Computed values

Calculations on In2Ga2ZnCuO8 (Pm) (+2% uniaxial strain along [010]) with r2SCAN yield a net magnetization of 0.07 μ_B/atom.
Calculations on Mn$_2$FeCoNi$_2$ (P3m1, trigonal) ([11$\bar{2}$0]–[1$\bar{1}$00] shear strain: +4.5%) with PBEsol yield a net magnetization of 1.92 μ_B/atom.
With rVV10, we obtain for CrGeO3 (Pmma) (spins alternating (100) planes) a net magnetization of 0.00 μ_B/atom.
With HSE06, we obtain for BaMnAs$_2$O$_8$ (C2/m, monoclinic) a net magnetization of 0.25 μ_B/atom.
With PBEsol, we obtain for Nb$_2$Co$_7$ (C2/m, monoclinic) (+1.6% (100) biaxial strain, out-of-plane dimension fixed) a net magnetization of 0.68 μ_B/atom.
With BEEF-vdW, we obtain for Cu$_3$As$_2$O$_8$ (P$\bar{1}$, triclinic) (remark: not the ground state) a net magnetization of 0.23 μ_B/atom.
With r2SCAN+rVV10, we obtain for MoVTe$_4$ (P$\bar{3}$m1, trigonal) (under biaxial strain of +2% in the (0001) plane) a net magnetization of 0.17 μ_B/atom.
With HSE06, we obtain for Ti2Cr2CN3 (Cmm2) a net magnetization of 0.00 μ_B/atom.
Calculations on TlCdCrI$_6$ (P312, trigonal) with HSE06 yield a net magnetization of 0.33 μ_B/atom.
In the lab, Fe3N (ε, P6322) shows a saturation moment per atom of 1.49 μB (298 K). With AM05, we obtain for triiron nitride (P6$_3$22, hexagonal) (+−+− spin arrangement) a net magnetization of 0.00 μ_B/atom.
Calculations on V$_5$Au$_7$ (C2/m, monoclinic) with PBEsol yield a net magnetization of 0.36 μ_B/atom.
With OFR2, we obtain for Mn3Si (Pm-3n) (at 4 GPa) a net magnetization of 0.53 μ_B/atom.
With HSE06, we obtain for RbIn$_2$TiCl$_6$ (R3, rhombohedral) (under biaxial strain of +1.5% in the (0001) plane) a net magnetization of 0.10 μ_B/atom.
Calculations on Ni4Ag3 (I4/mmm) with WC yield a net magnetization of 0.28 μ_B/atom.
With HISS, we obtain for Mn$_3$FeCo$_2$Ni$_6$ (Pmm2, orthorhombic) (under biaxial strain of -2% in the (001) plane) a net magnetization of 1.80 μ_B/atom.
With v2-sregTM, we obtain for Ni$_6$ZnPb (P$\bar{6}$m2, hexagonal) a net magnetization of 0.18 μ_B/atom.